{"compound": "Cs2PtH6", "space_group": "Fm-3m", "method": "HSE06", "calculated E_g^dir [eV]": 4.89}